Simulation summary

[rSCAN] Ni3Cu2Al intermetallic in C2/m, monoclinic: density of states within about 0.2 eV of the Fermi energy = 0.432 states/eV per atom